Computed values

O vacancy with 2 Al in place of Hf and Zr beside it near the interface of orthorhombic Hf0.5Zr0.5O2(100) on amorphous SiO2, in o-Hf0.5Zr0.5O2, 0.3 Å away from interface 1 by HISS (remark: one site in one model; a hybrid's energy for a metal is a doubtful reference; not checked against measurements) → passivation reaction energy (negative if exothermic) exchanging atoms with fcc Al, hcp Hf and hcp Zr (Fermi level at mid-gap of orthorhombic Hf0.5Zr0.5O2) 5.02 eV